DFT (PBE) predicts that TiSnPt2S8 [C2/m] has a calculated lowest direct band-gap energy E_dir of 0.689 eV.

vdW-DF2 gives ordered KCl₀.₅Br₀.₅ [R3̄m] (-2% biaxial strain in the (0001) plane) a V/N of 34.2 Å³/atom.